Calculated properties

* Rb$_{2}$PtAs$_{2}$ (space group Cmcm): r²SCAN + spin-orbit coupling (remark: The undoped crystal's own electrons and holes change the coefficient by 10 μV/K or more up to 10¹⁹ per cm³ at 600 K and up to 10²⁰ at 900 K, and the second set's often at heavier doping and lower temperature too. Those values, of which some even have their sign reversed, hang on the gap, and on giving electrons and holes the same relaxation time. r2SCAN usually makes a gap too narrow) undoped Seebeck coefficient with scattering by density of states (300 K) -114 μV/K
* TmOsB$_{4}$ (space group Pbam): r²SCAN field gradient Vzz (Os) 6.57 ×10²¹ V/m², field gradient's asymmetry (Os) 0.60, quadrupole coupling size (Os) 137 MHz, highest NQR line (Os) 72.3 MHz
* Rb$_{2}$MoO$_{3}$(SeO$_{3}$) (space group Pnma), T = 300 K: r²SCAN frequency below which heat is carried in 100 nm grains (50%) 69 cm-1
* YCuAuGa$_{2}$ (space group P4/nmm): r²SCAN field gradient Vzz (Au) -7.23 ×10²¹ V/m², field gradient's asymmetry (Au) 0.00, quadrupole coupling size (Au) 95.7 MHz, highest NQR line (Au) 47.8 MHz
* L12 PdAu3 (space group Pm-3m), 197Au Mössbauer spectrum: r²SCAN quadrupole splitting (Au) 0.33 mm/s, field gradient Vzz (Au) 3.10 ×10²¹ V/m², field gradient's asymmetry (Au) 0.00
* NiAs-type BaO (space group P63/mmc), F on O's site, in the growth that favours it most: r²SCAN with HSE06 band edges (remark: further charges may be stable) formation energy with Fermi level in mid gap -1.18 eV
* BaEu$_{2}$CoO$_{5}$ (space group Immm): r²SCAN+U field gradient Vzz (Ba) 8.31 ×10²¹ V/m², field gradient's asymmetry (Ba) 0.94, quadrupole coupling size (Ba) 47.4 MHz, highest NQR line (Ba) 27.0 MHz, field gradient Vzz (Co) -10.0 ×10²¹ V/m², field gradient's asymmetry (Co) 0.60
* LaAgSnTe$_{3}$ (space group P2$_{1}$/m): r²SCAN + spin-orbit coupling (remark: The undoped crystal's own electrons and holes change the coefficient by 10 μV/K or more up to 10¹⁸ per cm³ at 900 K, and the second set's often at heavier doping and lower temperature too. Those values hang on the gap, and on giving electrons and holes the same relaxation time. r2SCAN usually makes a gap too narrow. HSE06 gives these bands a gap of 1.11 eV) undoped Seebeck coefficient (third, 900 K) 59 μV/K
* Ti$_{2}$VIn (space group P4/mmm): r²SCAN bulk modulus 113 GPa
* R3m BaTiO3(11-20) on Cm AlGa3N4(010) [wurtzite (11-20)]: r²SCAN+rVV10 with HSE06 band edges valence offset (film less substrate) -1.54 eV, conduction offset (film less substrate) -1.61 eV
* Fe$_{2}$Ir$_{3}$Zn (space group P4/mmm): r²SCAN + spin-orbit coupling orbital moments (spins along c, Fe) 0.106 μB, orbital moments (spins along a, Fe) 0.098 μB
* SrTc$_{2}$O$_{8}$ (space group R$\bar{3}$), T = 300 K: r²SCAN frequency below which heat is carried (50%) 42 cm-1, frequency below which heat is carried (90%) 326 cm-1
* Ta$_{2}$V$_{3}$Ir (space group P6$_{3}$/mmc): r²SCAN quadrupole coupling size (Ir) 287 MHz, highest NQR line (Ir) 143 MHz
* Cs3CdBr5 (space group I4/mcm), electrons: r²SCAN + spin-orbit coupling Seebeck coefficient at 600 K (doping 1e+21 per cm³) -16 μV/K
* YPtGa$_{5}$ (space group P4/mmm): r²SCAN field gradient Vzz (Pt) 2.22 ×10²¹ V/m², field gradient's asymmetry (Pt) 0.00
* Y(SeO$_{3}$)$_{2}$ (space group P2$_{1}$/c): r²SCAN rms displacement along one axis at 298 K (Y) 0.084 Å, rms displacement along one axis at 298 K (Se) 0.089 Å, rms displacement along one axis at 298 K (O) 0.116 Å
* Ag2CdZn3Ga2S8 (space group P1): r²SCAN rms displacement along one axis at 0 K (Ag) 0.052 Å, rms displacement along one axis at 0 K (Cd) 0.046 Å, rms displacement along one axis at 0 K (Zn) 0.049 Å, rms displacement along one axis at 0 K (Ga) 0.043 Å, rms displacement along one axis at 0 K (S) 0.051 Å
* NaGaCl$_{4}$ (sodium tetrachlorogallate) (space group P2$_{1}$2$_{1}$2$_{1}$), hole carriers: r²SCAN + spin-orbit coupling (remark: The holes are so heavy that they may hop rather than move in bands, which the calculation assumes) highest power factor over relaxation time (900 K) 7.8 ×10¹⁰ W/(m K² s)
* SrY2O4 (space group Pnma), neutral Y vacancy, site 4c at 0.08 0.25 0.39, Y-rich: r²SCAN (remark: ends as Sr on Y's site beside a vacancy of Sr) defect formation energy 12.96 eV
* ZnBeTe$_{2}$ (space group Pmn2$_{1}$), Ho$_{\mathrm{Zn}}$, in the growth limit that most favours this defect: r²SCAN+rVV10 with HSE06 band edges formation energy with Fermi level in mid gap 2.35 eV
* Tb3ONSe2 (space group C2/m), Se on N's site, in the growth that favours it most: r²SCAN with HSE06 band edges (remark: further charges may be stable) formation energy with Fermi level at valence band top (charge +1) -1.08 eV, formation energy with Fermi level at valence band top (charge 0) 1.79 eV
* Ag3CuF7 (space group Cm): r²SCAN universal anisotropy index 1.4
* Sr$_{3}$Al$_{2}$ZrO$_{9}$ (space group P$\bar{3}$m1): r²SCAN Curie temperature 169 K
* C$_{12}$H$_{8}$MnN$_{4}$S$_{2}$ (space group C2/c): r²SCAN + spin-orbit coupling magnetic anisotropy constant 0.0070 MJ/m³